Calculated properties

HgZn5S3Se3 (P3m1), Al substituting for Zn (site 1 of 5), 1 in 15 / PBEsol / substitutional energy 0.72 eV
YFeNiPt₃ (No. 187) / r²SCAN (remark: doubtful: it includes the strain energy of another functional's geometry) / heat of formation -0.60 eV/atom